| Compound | Space group | System | Functional | Remark | DOS within ~0.4 eV of EF [states/eV per atom] | Spin polarization near EF [%] |
|---|---|---|---|---|---|---|
| cubic MoCoSi | F-43m | neutral H at an interstitial site (H_i), 24-atom supercell | GGA-PBEsol | doubtful | 0.918 | 19.23 |